Computed values

compound & system & method & remark & result \\
\hline
amorphous SiO2 surface carrying 4.1 × 10¹⁴ OH/cm² & band of the bend of OH bonded to Si (mixed with the Si-O stretch of OH bonded to Si; motion of the slab's own bonds; the lower in wavenumber of 2 such; one mode per cell) at the reacting site after the step O-H* + Si(nPr)(OMe)3 → O-Si(OMe)3* + C3H8, supercell cross-section 1.5 nm² & r2SCAN+rVV10 & not checked against measurements; one small patch, and a learned potential made the glass; the product may have lower forms & infrared intensity (per cell, field normal to the surface) 16 km/mol \\
(2×1) reconstruction of clean Si(001) & band of the Si-H stretch of SiH2 bonded to Ge and Si (one mode per cell) at the reacting site after the step Si2H6(g) → Si2H5* + H* (at the two atoms of one dimer (bare Si and bare Ge)), supercell cross-section 2.4 nm² & rev-vdW-DF2 & not checked against measurements; the product may have lower forms & infrared intensity (per cell, field normal to the surface) 5.4 km/mol \\
β-phase Si3N4 (0001) surface with areal densities of 6.0 NH2/nm² and 6.0 NH/nm² & band of the rock of CH2 bonded to C and N (mixed with the rock of CH3 bonded to C; rock of CH3 bonded to N; the higher in wavenumber of 2 such; one mode per cell) at the reacting site after the step N-Hf(NH2)(NEtMe)2* + NH3 → N-Hf(NH2)2(NEtMe)* + HNEtMe (earlier: Hf(NEtMe)4 binds at N-H and loses NEtMe as HNEtMe, then NH3 replaces the grafted group's NEtMe with NH2, releasing HNEtMe), supercell cross-section 1.5 nm² & r2SCAN+rVV10 & not checked against measurements; the product may have lower forms & infrared intensity (per cell, field normal to the surface) 1.7 km/mol \\
MgO(111) with a bridging OH density of 13.1 nm⁻² & band of the O-H stretch of weakly hydrogen-bonded OH bonded to Hf and three Mg (the lower in wavenumber of 2 such; one mode per cell) at the reacting site after the step O-H* + Hf(NMe2)4 → O-Hf(NMe2)3* + HNMe2, supercell cross-section 0.9 nm² & PBEsol & not checked against measurements; the product may have lower forms; rough, from few k-points & infrared intensity (per cell, summed over both in-plane directions) 110 km/mol \\
hydroxylated m-HfO2(-111) with 2.3 terminal and 2.3 bridging OH groups per nm² & band of the symmetric C-H stretch of CH3 bonded to S (one mode per cell) at the reacting site after the step OH* + MeSO3H → O3SMe* + H2O, supercell cross-section 1.3 nm² & rev-vdW-DF2 & not checked against measurements; the product may have lower forms & infrared intensity (per cell, field normal to the surface) 0.1 km/mol \\
clean Mo(110) surface & band of the symmetric Si-C stretch of CH3 bonded to Mo and Si (one mode per cell) at the reacting site after the step SiMe3(NMe2) → SiMe3* + NMe2*, supercell cross-section 1.1 nm² & rev-vdW-DF2 & not checked against measurements; the product may have lower forms & infrared intensity (per cell, field normal to the surface) 2.6 km/mol \\
germanium (100)-(2×1) surface with one OH group and one hydrogen atom per dimer and the groups lined up on one side of the row & band of the Ge-O stretch of OH bonded to Ge (2 modes per cell) at the reacting site after the step O-H* + MoO2Cl2 → O-MoO2Cl* + HCl, supercell cross-section 1.3 nm² & PBEsol & not checked against measurements; the product may have lower forms; rough, from few k-points & infrared intensity (per cell, summed over both in-plane directions) 170 km/mol \\
clean Rh(111) surface & band of the Ti-Cl stretch of Cl bonded to Ti (one mode per cell) at the reacting site before the step TiCl3* → TiCl2* + Cl* (earlier: TiCl4 dissociates at its bond to Cl), supercell cross-section 1.0 nm² & PBEsol & not checked against measurements & infrared intensity (per cell, field normal to the surface) 33 km/mol \\
amorphous InGaZnO4 with 6.9 OH per nm² & band of the rock of CH3 bonded to N (mixed with the antisymmetric N-C stretch of CH3 bonded to N; the 4th highest in wavenumber of 4 such; one mode per cell) at the reacting site before the step O-H* + O-SiMe2(NMe2)* → (O)2SiMe2* + HNMe2 (earlier: SiMe2(NMe2)2 binds at O-H and loses NMe2 as HNMe2), 1.2 nm² cell & r2SCAN+rVV10 & not checked against measurements; one small patch, and a learned potential made the glass & infrared intensity (per cell, field normal to the surface) 0.6 km/mol \\
hydroxylated α-Al2O3(0001), with 15.3 bridging OH per nm² & band of the bend of OH bonded to two Al and Hf (the higher in wavenumber of 2 such; 2 modes per cell) at the reacting site before the step O-H* + O-Hf(OH)3* → (O)2Hf(OH)2* + H2O (earlier: HfCl4 binds at O-H and loses Cl as HCl, then H2O replaces the grafted group's Cl with OH, releasing HCl (three times)), 1.4 nm² cell & r2SCAN+rVV10 & not checked against measurements & infrared intensity (per cell, field normal to the surface) 80 km/mol \\
OH/H-terminated GaAs(110) (one OH on each surface Ga, one H on each surface As) & band of the bend of OH bonded to Ga (the higher in wavenumber of 2 such; 2 modes per cell) at the reacting site after the step O-H* + MoO2Cl2 → O-MoO2Cl* + HCl, supercell cross-section 1.4 nm² & rev-vdW-DF2 & not checked against measurements; the product may have lower forms & infrared intensity (per cell, field normal to the surface) 12 km/mol \\